Compound	Symmetry	System	Theory	Remark	Formation energy [eV/atom]	lab value
CoSrCO$_{2}$	P4/mmm, #123	-	PBEsol	doubtful: it includes the strain energy of another functional's geometry	-0.78	-
Zn4InScO7	P63/mmc	-	PBEsol	doubtful: it includes the strain energy of another functional's geometry	-1.91	-
SiC (silicon carbide)	P6$_{3}$/mmc, #194	-	PBEsol	doubtful: it includes the strain energy of another functional's geometry	0.44	SiC (cubic, beta, F-43m): formation enthalpy -65.3 kJ/mol, or -0.338 eV/atom (298.15 K)
Sn$_{2}$SSe	Pmm2, #25	-	PBE	-	-0.42	-
BiCr$_{2}$	I4/mmm, #139	-	optB88-vdW	doubtful: it includes the strain energy of another functional's geometry	0.75	-
Pd$_{2}$CaGe$_{2}$	I4/mmm, #139	-	r2SCAN	doubtful: it includes the strain energy of another functional's geometry	-0.73	-
ZrTiO$_{4}$ (zirconium titanate)	Cmmm, #65	-	WC	-	-3.42	ZrTiO4 (Pbcn): formation enthalpy -2024.1 kJ/mol, or -3.4964 eV/atom (298 K)
Si$_{2}$NbTa$_{2}$C$_{5}$	Imm2, #44	-	PET-OMAD-S (machine-learned potential)	-	-0.12	-
Ta$_{2}$S$_{5}$	Cmmm, #65	-	SevenNet-0 (machine-learned potential)	-	-0.72	-
Al$_{2}$RuB$_{6}$	R$\bar{3}$m, #166	R-3m order with 58% unlike pairs	PET-OMAD-S (machine-learned potential)	-	-0.05	-
SnInCu	P3m1, #156	-	PBE	-	0.10	-
Hf$_{2}$Si$_{4}$C$_{5}$	R$\bar{3}$m, #166	-	PET-MAD-S 1.6 (machine-learned potential)	doubtful: it includes the strain energy of another functional's geometry	-0.27	-
hexagonal tungsten trioxide	P6/mmm, #191	-	PBEsol	doubtful: it includes the strain energy of another functional's geometry	-2.16	WO3 (P21/c): formation enthalpy -201.45 kcal/mol (298 K, yellow form)
ZnBa$_{2}$H$_{6}$	I4/mmm, #139	-	PET-MAD-S 1.6 (machine-learned potential)	-	-0.46	-
SnSi$_{2}$CGe$_{2}$	I$\bar{4}$m2, #119	-	rev-vdW-DF2	doubtful: it includes the strain energy of another functional's geometry	0.43	-
Pb$_{3}$C$_{2}$Ge	P3m1, #156	-	PBEsol	-	1.15	-
SiP	C2/m	-	PET-MAD-S 1.6 (machine-learned potential)	doubtful: it includes the strain energy of another functional's geometry	-0.17	SiP (Cmc21): formation enthalpy -62 kJ/mol (298 K, relative to white phosphorus)
W2Mo2Se5Te3	P3m1	-	PET-OMat-S+D3(BJ) (machine-learned potential)	-	-0.43	-
Re$_{3}$Nb	P2/m, #10	-	PET-OMAD-S (machine-learned potential)	-	0.05	-
SnPb$_{5}$S$_{4}$Se$_{2}$	P1, #1	-	AM05	doubtful: it includes the strain energy of another functional's geometry	-0.49	-
Ag2ZnPbS4	I-42m	-	r2SCAN	-	-0.36	-
VPtSe4 (vanadium platinum selenide)	C2/m	-	vdW-DF2	doubtful: it includes the strain energy of another functional's geometry	-0.34	-
NiRuGe$_{2}$	P2$_{1}$, #4	-	PBEsol	-	-0.33	-
CuSbS$_{2}$O$_{8}$	Pm, #6	-	PBE	-	-0.97	-